Computed values

formula  space group  method  volume [Å³ per atom]
Pd9PtBi2  P4/mmm, tetragonal  DFT (r2SCAN)  16
Ba2P6O17  P21/c  DFT (r2SCAN)  18
Pd5CuAu2  I4/mmm, tetragonal  DFT (r2SCAN)  15
KNa4BiO5  C2/m, monoclinic  DFT (r2SCAN)  16
RbNiUSe3  Cmcm, orthorhombic  r2SCAN+rVV10  27
K2BeSiSe4  Fddd, orthorhombic  r2SCAN+rVV10  27
TiPdCuGa  F-43m  DFT (r2SCAN)  14
Sr2PdHfO6  P2_1/c, monoclinic  DFT (r2SCAN)  13
Ca2Au8Zn3Ga  C222, orthorhombic  DFT (r2SCAN)  18
Tl3PmSb2S6  C2/m, monoclinic  r2SCAN+rVV10  26
La2Pt8Ge  Amm2  DFT (r2SCAN)  19
Ca2Au7Ga  P-4m2, tetragonal  DFT (r2SCAN)  21